Calculated properties

compound & symmetry & system & functional & remark & result \\
\hline
SrLaAgS2Te & Cmcm & neutral native S interstitial (S(i)), 36-atom supercell, elemental reference states & PBEsol+D3(BJ) & doubtful: it includes the strain energy of another functional's geometry & formation energy -0.31 eV \\
RuRh5Al6 & Immm & - & PET-OMat-S (machine-learned potential) & - & lowest optical phonon at the zone centre (negative if imaginary) 132.9 cm⁻¹ \\
BaTiO3 (barium titanate) & C2221 & Na substituting for Ba (Na(Ba)) (site 2 of 2), substitution level 1/6 & MACE-MPA-0 (machine-learned potential) & - & substitution energy 3.59 eV \\
Zr2Fe3Si & P63/mmc & Hf substituting for Zr (Hf(Zr)), x_Hf = 25% & DFT (PBEsol) & - & density of states within about 0.4 eV of the Fermi level 0.688 states/eV per atom; spin polarisation near the Fermi level -13.47 %; net spin moment of the cell 7.662 μB; largest spin moment on one atom 1.541 μB \\
CaLaFe2O6 & Pmn21 & - & hybrid DFT (HSE06) & - & density of states within about 0.4 eV of the Fermi level 0.094 states/eV per atom; spin polarisation near the Fermi level 100 %; largest spin moment on one atom 3.918 μB \\
LaVNiP2 & I-4m2 & neutral antisite Ni on the vanadium sublattice (Ni(V)), 25-atom supercell, elemental reference states & MACE-MPA-0 (machine-learned potential) & - & formation energy -0.04 eV \\
(100) BaRhIrSn2 surface & P4/nmm & 9.2 Å slab & DFT-LDA & - & calculated band gap 0.00 eV \\
(001) TiPd4Ni3Ge4 surface & P-42m & 19.2 Å slab & DFT (PBEsol) & - & density of states within about 0.2 eV of the Fermi level 0.777 states/eV per atom; spin polarisation near the Fermi level 1.76 %; largest spin moment on one atom 0.127 μB \\